According to transition-state theory on optB88-vdW//r²SCAN+rVV10, the reaction O-[C4H12NSi]* + TiCl4 → O-TiCl3* + [C4H12NSi]Cl at a full inhibitor layer of bis(dimethylamino)dimethylsilane (bound by SiMe2(NMe2)2 + H* → SiC4H12N* + C2H7N; 2.1 per nm²), less one molecule per cell, on a-SiO2 (4.1 OH/nm²) (1.45 nm² cell, gas at 10 Pa) (remark: not checked against measurements; one patch of a glass that a learned potential made; the reference layer relaxed to a lower form; the slab has a lower form; with estimated vibrations) has a log10 of the net rate per site in s⁻¹ at 150 °C, for this reaction in the absence of competing ones of -13.1, a log10 of the net rate per site in s⁻¹ at 250 °C, for this reaction in the absence of competing ones of -10.6 and a log10 of the net rate per site in s⁻¹ at 350 °C, for this reaction in the absence of competing ones of -8.9.